Computed values

At the r2SCAN+rVV10 level, KAlS<sub>2</sub> (I-42d, #122) (fixed KAlSe<sub>2</sub> cell) shows a calculated E<sub>g</sub> of 3.68 eV.